- TiN in Fm-3m, cleavage through a sheet of B on N sites in the (100) plane, 2.79 B per nm² or 1 per 4 primitive cells of the plane, neutral cell, cut between atomic planes 2.12 Å apart, with Ti and N outermost on both sides: PBEsol on rescaled r2SCAN geometries (remark: not checked against measurements) W_sep(with B) − W_sep(pure) per B atom for rigid cleavage 0.21 eV, peak cohesive stress in unrelaxed cleavage, approximated by the stress at r2SCAN's peak-stress opening 33.0 GPa, relative change in maximum cleavage stress with respect to the pristine crystal, estimated at the separation where the r²SCAN traction peaks -1.5 %